crystal & symmetry & method & remark & magnetic moment [Bohr magnetons per atom] \\
\hline
manganese iridium germanide MnIr$_4$Ge$_6$ & I$\bar{4}$2m, no. 121 & vdW-DF-cx & not the ground state & 0.42 \\